Computed values

Compound  Symmetry  Functional  Result
CoCrRu2  P4/mmm, #123  DFT-r2SCAN  average spin moment per Cr atom including induced moments 2.53 Bohr magnetons; average spin moment per Co atom including induced moments 1.51 Bohr magnetons
AuBaGe3Sr  Fmmm, #69  DFT-r2SCAN  principal component of the electric field gradient at the gold site 30.5 ×10²¹ V/m²; quadrupole asymmetry parameter for gold 0.16; unsigned quadrupole coupling constant (QCC) of Au 403 MHz; highest ν_NQR(Au) 203 MHz